r2SCAN ΔSCF on r2SCAN+rVV10 geometries run on a-HfO2 (6.7 OH/nm²), surface Hf atom (bonded to 7 O; 2.6 Å below the adsorbate-free surface's top heavy atom) beside intact adsorbed HfCp(NMe2)3, adsorption density 0.84 nm⁻² (remark: its lab check passed, but had no case like this; one small patch, and a learned potential made the glass; at best metastable, as a reacted form is lower; a bond of the surface opens; less sure for a transition metal in a compound) finished: Hf 4f7/2 relative binding energy (substrate line set to zero) = 0.55 eV, initial-state contribution to the substrate-referenced hafnium 4f7/2 binding-energy shift = 0.43 eV, final-state (screening) contribution to the Hf 4f7/2 binding energy shift from the substrate line = 0.12 eV